Computed values

rSCAN gives Cr3PtN in Pm-3m (+3.6% biaxial strain in the (111) plane) a density of states within about 0.2 eV of the Fermi level of 1.054 states/eV per atom, a spin polarisation near the Fermi level of 44.72 % and a largest spin moment on one atom of 2.229 μB. PBE+D3(BJ) predicts that Mg2AgAu in Fm-3m has a density of states within about 0.2 eV of the Fermi level of 0.269 states/eV per atom and a mean Fermi velocity of 12.68 10⁵ m/s. r2SCAN+rVV10 predicts that VMoSe4 in P-6m2 (on the lattice of MoVS4) has a density of states within about 0.2 eV of the Fermi level of 0.152 states/eV per atom, a spin polarisation near the Fermi level of -34.41 % and a largest spin moment on one atom of 0.956 μB. PBE+SOC gives CaMoO3 in Pm-3m (at 20 GPa) a density of states within about 0.2 eV of the Fermi level of 0.324 states/eV per atom. PBEsol gives AgCo3 in P-6m2 a density of states within about 0.2 eV of the Fermi level of 0.961 states/eV per atom, a mean Fermi velocity of 2.891 10⁵ m/s, a spin polarisation near the Fermi level of -65.64 %, a largest spin moment on one atom of 1.615 μB, a Drude plasma energy (mean over directions) of 5.644 eV and a Drude plasma energy (in the basal plane) of 5.947 eV. PBEsol gives Sn in P63/mmc (-0.8% biaxial strain in the (11-20) plane) a density of states within about 0.2 eV of the Fermi level of 0.044 states/eV per atom, an energy relative to the unstrained cell of 1.169 meV/atom and a mean in-plane stress, positive in tension of -0.668 GPa. PBEsol gives Ni2Zr in Fd-3m a density of states within about 0.2 eV of the Fermi level of 1.010 states/eV per atom. r2SCAN+D3(BJ) predicts that InCuO in Cmme (at 1.5 GPa) (remark: doubtful) has a density of states within about 0.2 eV of the Fermi level of 0.111 states/eV per atom. LAK gives Nb2ZrN3 in P-3m1 a density of states within about 0.2 eV of the Fermi level of 0.411 states/eV per atom. LDA gives V2N in P-3m1 (on the lattice of Ta2N) a density of states within about 0.2 eV of the Fermi level of 0.623 states/eV per atom and a mean Fermi velocity of 3.014 10⁵ m/s. PBEsol gives OsCaO3 in I4/mcm a density of states within about 0.2 eV of the Fermi level of 0.553 states/eV per atom. PW91 gives Al4AgNi2Co in P4/mmm a density of states within about 0.2 eV of the Fermi level of 0.498 states/eV per atom. revPBE+D3(BJ) predicts that SnInAgMg in F-43m has a density of states within about 0.2 eV of the Fermi level of 0.366 states/eV per atom and a mean Fermi velocity of 8.899 10⁵ m/s. LDA predicts that hcp Cd in P63/mmc (at 2 GPa) has a density of states within about 0.2 eV of the Fermi level of 0.201 states/eV per atom and a mean Fermi velocity of 14.13 10⁵ m/s. PBE gives SnMn3 in P63/mmc (+1% biaxial strain in the (0001) plane, other dimensions held) (remark: doubtful) a density of states within about 0.2 eV of the Fermi level of 0.815 states/eV per atom and a spin polarisation near the Fermi level of -10.01 %. vdW-DF predicts that CuCo in P-6m2 has a density of states within about 0.2 eV of the Fermi level of 0.994 states/eV per atom, a mean Fermi velocity of 3.253 10⁵ m/s, a spin polarisation near the Fermi level of -66.69 % and a largest spin moment on one atom of 1.583 μB.